- Cu5Au5Sn2 (P2), under 7.5 GPa pressure: DFT-r2SCAN density of states within about 0.4 eV of the Fermi level 0.268 states/eV per atom
- Rh4Ni3PtGe4 (P-43m), under 3 GPa pressure: r²SCAN+SOC density of states within about 0.4 eV of the Fermi level 0.432 states/eV per atom
- Zr6CN5 (C2/m), -1% uniaxial strain along [010]: vdW-DF2 density of states within about 0.4 eV of the Fermi level 0.316 states/eV per atom, energy relative to the unstrained cell 1.365 meV/atom, uniaxial stress, positive in tension -3.355 GPa
- NbV3Rh12 (Im-3m): DFT-PBEsol density of states within about 0.4 eV of the Fermi level 0.719 states/eV per atom
- ordered Sn1.5Si2.5Pb3 (R3m): DFT (LDA) density of states within about 0.4 eV of the Fermi level 0.241 states/eV per atom
- FeCo4Pt6Ni (Pmm2): vdW-DF2 density of states within about 0.4 eV of the Fermi level 1.209 states/eV per atom, spin polarisation near the Fermi level -38.85 %, largest spin moment on one atom 2.750 μB
- Mg2GdAg (I4/mmm), under 3 GPa pressure: DFT-r2SCAN density of states within about 0.4 eV of the Fermi level 0.414 states/eV per atom, largest spin moment on one atom 7.046 μB
- Ga8N3As4Sb (P3m1): rSCAN density of states within about 0.4 eV of the Fermi level 0.097 states/eV per atom
- GdY3Cu2O8 (Amm2), -1% axial strain in the [010] direction: DFT-PBEsol density of states within about 0.4 eV of the Fermi level 0.117 states/eV per atom, spin polarisation near the Fermi level 6.39 %, largest spin moment on one atom 6.836 μB, energy relative to the unstrained cell 1.324 meV/atom, uniaxial stress, positive in tension -3.487 GPa
- SnIn4Te7 (P-3m1): r²SCAN+rVV10 density of states within about 0.4 eV of the Fermi level 0.290 states/eV per atom
- FePd8Cu2 (C2/m), biaxially strained by +1% in the (001) plane: DFT-r2SCAN density of states within about 0.4 eV of the Fermi level 0.809 states/eV per atom, spin polarisation near the Fermi level -30.09 %, largest spin moment on one atom 3.634 μB, energy relative to the unstrained cell 2.195 meV/atom, mean in-plane stress, positive in tension 2.505 GPa
- CaPd4O8 (R-3m): DFT-PBEsol density of states within about 0.4 eV of the Fermi level 0.756 states/eV per atom
- LaTi7O12 (Im-3), same cell size and shape as LaMn7O12: DFT-PBEsol density of states within about 0.4 eV of the Fermi level 0.762 states/eV per atom, spin polarisation near the Fermi level 44.12 %, largest spin moment on one atom 1.014 μB
- MnGeN2 (R-3m): DFT-PBEsol (remark: not the ground state) density of states within about 0.4 eV of the Fermi level 0.521 states/eV per atom, largest spin moment on one atom 2.381 μB [measured: MnGeN2 (phase not stated): ordered moment 4.8 μB (for Mn, 4.2 K)]
- Fe5Co5PtNi (Imm2), biaxially strained by +1% in the (001) plane: DFT-r2SCAN density of states within about 0.4 eV of the Fermi level 0.468 states/eV per atom, spin polarisation near the Fermi level -47.21 %, largest spin moment on one atom 3.154 μB
- BaLaFeRuO6 (I-4): DFT-r2SCAN density of states within about 0.4 eV of the Fermi level 0.224 states/eV per atom, spin polarisation near the Fermi level -99.44 %, largest spin moment on one atom 3.928 μB
- Mn3FeIr12 (Im-3m): N12 density of states within about 0.4 eV of the Fermi level 1.147 states/eV per atom, spin polarisation near the Fermi level 18.50 %, largest spin moment on one atom 2.285 μB
- Hf2Zr3Se4Te6 (Cm): rev-vdW-DF2 density of states within about 0.4 eV of the Fermi level 0.284 states/eV per atom
- ZrCoGe (Pnma): AM05 density of states within about 0.4 eV of the Fermi level 0.727 states/eV per atom
- ZrNbCu2Sn4 (Cm), at 16 GPa: BEEF-vdW density of states within about 0.4 eV of the Fermi level 0.304 states/eV per atom
- RuCoSi4 (R-3m), under 5 GPa pressure: DFT-r2SCAN density of states within about 0.4 eV of the Fermi level 0.358 states/eV per atom
- Ru5Sn2Si (Fmmm), same cell size and shape as Fe5Sn2Si: DFT-PBEsol density of states within about 0.4 eV of the Fermi level 0.802 states/eV per atom
- Ti5Al3C (P63/mcm), on the lattice of Zr5Al3C: DFT-PBEsol density of states within about 0.4 eV of the Fermi level 1.030 states/eV per atom
- Hf4MoSi3 (I4/mcm), +1.6% (110) biaxial strain, out-of-plane dimension fixed: DFT-PBEsol density of states within about 0.4 eV of the Fermi level 0.564 states/eV per atom, energy relative to the unstrained cell 10.71 meV/atom, mean in-plane stress, positive in tension 6.079 GPa